Computed values

Crystal; Method; Remark; Rate per path of hopping on the terrace (25 °C) [s⁻¹]; Rate per path of hopping on the terrace (100 °C) [s⁻¹]; Rate per path of hopping on the terrace (250 °C) [s⁻¹]; Rate per path of hopping on the terrace (400 °C) [s⁻¹]
one adsorbed Ir atom at an A-type step (square microfacet) of Ir(111) with an alternating Ir–Ag step edge; transition-state theory on PBEsol with r2SCAN+rVV10's prefactor; "the same calculation in r2SCAN+rVV10 missed its lab check on barriers; the adatom is metastable, as it's lower once it enters or rearranges the surface; the added element's arrangement is assumed"; 63; 8900; 2.5e+06; 5.8e+07